Simulation summary

(110) Co4Pt5Zn surface [P4/mmm, tetragonal], 3.8-Å-thick slab | WC | work function φ 5.04 eV
(11-20) CoCu6Al surface [R-3m, rhombohedral], 8.0-Å-thick slab | HISS | work function φ 4.77 eV
(10-10) Ca3Bi2Sb surface [P6_3/mcm, hexagonal], 7.2-Å-thick slab | r2SCAN+SOC | work function φ 3.39 eV
(110) Hf2Ti3CN4 surface [I4mm, tetragonal], 4.4-Å-thick slab | HSEsol | work function φ 2.95 eV
PtNb2S6 [C2/m, monoclinic], sheet, 2L | TM (remark: doubtful) | work function φ 5.60 eV
(100) ScSnTe surface [P4/nmm, tetragonal], 10.1-Å-thick slab | HSE06 | work function φ 4.47 eV
In2PSb [P-3m1], (10-10) surface, 3.4 Å film | HSE06 (remark: doubtful) | work function φ 4.61 eV
(001) IrRh surface [Pmmn, orthorhombic], 10.8-Å-thick slab | MS0 | work function φ 4.44 eV